Calculated properties

Q: What does LAK give for GaIn<sub>2</sub>AlTe<sub>3</sub>Se (Immm) (remark: doubtful: it includes the strain energy of another functional's geometry)?
A: The energy of mixing from In3GaTe3Se and Al3GaTe3Se in the Immm structure is 27.35 meV/atom.